{"formula": "hexagonal tungsten monocarbide", "xc": "PET-MAD-S 1.6 (machine-learned potential)", "remark": "without LO-TO splitting", "maximum zone-center phonon frequency (no LO-TO splitting) [cm⁻¹]": 593}
{"formula": "MgSr₂TeO₆", "sg": "P4/mmm", "xc": "DFT (LDA)", "formation energy [eV/atom]": -2.50}
{"formula": "SrZrN2", "sg": "R-3m", "xc": "AM05", "remark": "without LO-TO splitting", "maximum zone-center phonon frequency (no LO-TO splitting) [cm⁻¹]": 584}
{"formula": "Ba₃Sn₂Te₇", "sg": "I4/mmm", "case": "1 GPa", "xc": "DFT-r2SCAN", "remark": "doubtful", "electronic density of states near the Fermi level (within about 0.4 eV) [states/eV per atom]": 0.294}
{"formula": "aragonite-type lead(II) carbonate", "case": "(001) in-plane biaxial strain of +2%", "experiment": "unstrained PbCO3 (Pnma): band gap = 4.4 eV", "xc": "HSE06@PBE", "calculated lowest direct bandgap [eV]": 4.942}
{"formula": "CuPt-ordered In₂AsSb", "case": "+1% biaxial strain in (101̄0), no Poisson relaxation", "xc": "DFT-PBEsol", "remark": "doubtful", "electronic density of states near the Fermi level (within about 0.2 eV) [states/eV per atom]": 0.038}
{"formula": "Cu₂InGaO₄", "sg": "Pnnm", "case": "(100) in-plane biaxial strain of -1%", "xc": "PET-OMat-S+D3(BJ) (machine-learned potential)", "volume per atom [Å³ per atom]": 12.3}
{"formula": "Cr₃NaN", "sg": "P4̄m2", "xc": "DFT-PBE", "electronic density of states near the Fermi level (within about 0.4 eV) [states/eV per atom]": 0.711, "maximum atom-resolved spin moment [Bohr magnetons]": 2.451}